formula & space group & method & result \\
\hline
AgCu$_{3}$Pd$_{12}$ & P4/mmm & DFT-r2SCAN & mean Bader charge (Pd) -0.09 e; mean Bader charge (Cu) 0.31 e; mean Bader charge (Ag) 0.16 e \\
In$_{9}$Ni$_{4}$Sc$_{11}$ & Cmmm & DFT-r2SCAN & states at the Fermi level per eV per atom of its element (Sc 3d) 0.63; states at the Fermi level per eV per atom of its element (Ni 3d) 0.25; states at the Fermi level per eV per atom of its element (In 5s) 0.024; states at the Fermi level per eV per atom of its element (In 5p) 0.22 \\